Simulation summary

r²SCAN run on Ca2ZnIn5 intermetallic (I4/mmm, tetragonal) finished: n(Zn 3d) per atom summed over filled states = 10, barycentre of the filled part of the Zn 3d band referenced to the Fermi energy = -7.28 eV, n(In 5s) per atom summed over filled states = 1.3, barycentre of the filled part of the In 5s band referenced to the Fermi energy = -5.15 eV, n(In 5p) per atom summed over filled states = 2.3, barycentre of the filled part of the In 5p band referenced to the Fermi energy = -2.63 eV
r²SCAN run on BaPd(PO4)2 (C2/m) finished: n(Ba 5p) per atom summed over filled states = 6.0, mean energy of the filled barium 5p states measured from the valence band edge = -10.66 eV, n(Pd 4d) per atom summed over filled states = 7.8, mean energy of the filled palladium 4d states measured from the valence band edge = -4.01 eV, n(P 3p) per atom summed over filled states = 1.0, mean energy of the filled phosphorus 3p states measured from the valence band edge = -5.36 eV
r2SCAN+U run on NaCo2(SeO4)2(OH)·H2O (Cm, monoclinic) finished: n(Co 3d) per atom summed over filled states = 7.2, mean energy of the filled cobalt 3d states measured from the valence band edge = -2.36 eV, n(H 1s) per atom summed over filled states = 0.3, mean energy of the filled hydrogen 1s states measured from the valence band edge = -7.53 eV, n(Se 4p) per atom summed over filled states = 1.4, mean energy of the filled selenium 4p states measured from the valence band edge = -6.42 eV
r²SCAN run on primitive tetragonal erbium rhodium boride finished: n(Er 5d) per atom summed over filled states = 1.9, barycentre of the filled part of the Er 5d band referenced to the Fermi energy = -3.67 eV, n(Rh 4d) per atom summed over filled states = 8.1, barycentre of the filled part of the Rh 4d band referenced to the Fermi energy = -3.63 eV, n(B 2p) per atom summed over filled states = 2.4, barycentre of the filled part of the B 2p band referenced to the Fermi energy = -4.83 eV
r²SCAN run on TlFeC3O4N (P213, cubic) finished: n(Tl 6s) per atom summed over filled states = 2.0, mean energy of the filled thallium 6s states measured from the valence band edge = -4.12 eV, n(Tl 6p) per atom summed over filled states = 0.6, mean energy of the filled thallium 6p states measured from the valence band edge = -3.29 eV, n(Fe 3d) per atom summed over filled states = 6.7, mean energy of the filled iron 3d states measured from the valence band edge = -1.99 eV
r²SCAN run on Cr2Zn9Ga3 intermetallic (P-3m1, trigonal) finished: n(Ga 4p) per atom summed over filled states = 2.6, barycentre of the filled part of the Ga 4p band referenced to the Fermi energy = -4.11 eV
r²SCAN run on CsGaHP3O10 (P2/c, monoclinic) finished: n(Cs 5p) per atom summed over filled states = 6.0, mean energy of the filled cesium 5p states measured from the valence band edge = -5.48 eV, n(Ga 4s) per atom summed over filled states = 0.5, mean energy of the filled gallium 4s states measured from the valence band edge = -7.37 eV, n(Ga 4p) per atom summed over filled states = 0.8, mean energy of the filled gallium 4p states measured from the valence band edge = -5.23 eV
r²SCAN run on YNbPd2Sn2 intermetallic (Pmn21, orthorhombic) finished: n(Sn 5s) per atom summed over filled states = 1.3, mean energy of the filled tin 5s states measured from the valence band edge = -7.53 eV, n(Sn 5p) per atom summed over filled states = 3.0, mean energy of the filled tin 5p states measured from the valence band edge = -2.38 eV
r²SCAN run on Pb5(AsO4)3Cl (P63/m) finished: n(As 4p) per atom summed over filled states = 1.2, mean energy of the filled arsenic 4p states measured from the valence band edge = -4.76 eV, n(O 2p) per atom summed over filled states = 4.9, mean energy of the filled oxygen 2p states measured from the valence band edge = -2.61 eV, n(Cl 3p) per atom summed over filled states = 5.5, mean energy of the filled chlorine 3p states measured from the valence band edge = -1.53 eV
r²SCAN run on indium orthoniobate (C2/m, monoclinic) finished: n(In 5s) per atom summed over filled states = 0.5, mean energy of the filled indium 5s states measured from the valence band edge = -4.86 eV, n(In 5p) per atom summed over filled states = 0.7, mean energy of the filled indium 5p states measured from the valence band edge = -3.17 eV, n(Nb 4d) per atom summed over filled states = 2.5, mean energy of the filled niobium 4d states measured from the valence band edge = -3.28 eV
r²SCAN run on Y7Rh6Sn23 intermetallic (P-3m1, trigonal) finished: n(Y 4d) per atom summed over filled states = 2.2, barycentre of the filled part of the Y 4d band referenced to the Fermi energy = -2.65 eV, n(Rh 4d) per atom summed over filled states = 8.4, barycentre of the filled part of the Rh 4d band referenced to the Fermi energy = -3.04 eV, n(Sn 5s) per atom summed over filled states = 1.4, barycentre of the filled part of the Sn 5s band referenced to the Fermi energy = -7.50 eV
r²SCAN run on zirconium titanium oxide (Zr3TiO) (Pm-3m, cubic) finished: n(Zr 4d) per atom summed over filled states = 3.0, barycentre of the filled part of the Zr 4d band referenced to the Fermi energy = -1.69 eV, n(Ti 3d) per atom summed over filled states = 2.7, barycentre of the filled part of the Ti 3d band referenced to the Fermi energy = -0.99 eV, n(O 2p) per atom summed over filled states = 4.8, barycentre of the filled part of the O 2p band referenced to the Fermi energy = -7.24 eV